DFT results

With r2SCAN+U, we obtain for Li₃Mn₃Ti₂O₁₀ [P1̄, #2] a calculated density of 3.95 g cm⁻³ and a formation energy with respect to competing phases of 55 meV atom⁻¹.
With RPBE, we obtain for PdAsSe [P2₁3, #198] (pH: 0) a RPBE electrosorption potential of OH of 0.49 V and an electrosorption valency of OH (RPBE) of -1.
Calculations on the (110) surface of SrAlSiN3 [Cc] with DFT-r2SCAN (remark: may be polar) yield a surface energy of 1.62 J/m².
Calculations on Fe on Ga's site in wurtzite GaN [P63mc] with the study of a defect (r2SCAN, against HSE06's band edges) yield a mid-gap defect formation energy in the most favourable chemical-potential limit of 1.39 eV.
Calculations on CsRu2S2 [I4/mmm] with r2SCAN+rVV10 yield a ΔEf of -0.72 eV/atom.
With DFT-r2SCAN, we obtain for La₂Rh₂In [C2/c, #15] a compression modulus of 84 GPa.
With DFT-r2SCAN, we obtain for the (3̄11) surface plane of HfZr₁₅O₃₂ [P1, #1] a surface energy of 1.38 J/m².
Calculations on the (112) surface plane of LiMg₆ScO₈ [P4/mmm, #123] with DFT-r2SCAN yield a surface energy of 2.75 J/m².
Calculations on the (10-13) surface of TiIr3Al2 [P-3m1] with DFT-r2SCAN yield a vacuum work function of 4.84 eV.
With DFT-r2SCAN, we obtain for TiTa₃N₄ [Pm3̄m, #221] a compression modulus of 342 GPa.
With HSE06 with spin-orbit coupling where it matters, at 300 K, we obtain for Cd2Ge2AsP3 [C2] a HSE06 hole DOS mass of 0.32 m₀.
Calculations on Ti₃CrCo₂ [P3̄m1, #164] with DFT-r2SCAN yield a largest site-resolved magnetic moment of 1.39 Bohr magnetons, a magnetisation μ0M of 0.26 T and a Fermi-level spin polarization magnitude of 38 %.